Calculated properties

With r2SCAN meta-GGA, we obtain for Cs18 O17 Ti4 [P21/c] a crystallographic density D_x of 4.69 g/cc, a formation energy with respect to competing phases of 11 meV per atom and an atomisation energy per atom of 4.15 eV/atom.
Calculations on an As1 Pt8 Te7(0001) slab [R3m] with the study of adsorption in HSE06 (starting from r²SCAN's structures) yield a hybrid-DFT (HSE06) adsorption energy for *H of 0.00 eV.
Calculations on Be4 Ga2 Ge2 Si3 Th5 [P-6m2] with r2SCAN meta-GGA yield a K_0 of 105 GPa.
With DFT (PBEsol), we obtain for Ba2 N1 Nb2 O5 [P4/mmm] a crystallographic density D_x of 6.79 g/cc, a formation energy with respect to competing phases of -8 meV per atom and a density of states at the Fermi energy of 0.19 per eV per atom.